## AgZn2GaSe4 [Fmm2]
r²SCAN+D3(BJ) results
computed energy band gap: 1.2 eV